DFT results

r2SCAN meta-GGA predicts that LaCu₂Zn₂ (#139) has a unscreened plasma energy of free electrons of 5.74 eV, a least unscreened plasma energy over polarisations of 5.22 eV, a lowest plasmon of 12.03 eV, a plasmonic quality −ε1/ε2 at 633 nm of 1.1, a sunlight absorbed by an opaque piece of 27 % and a daylight through a 10 nm film of 36 %.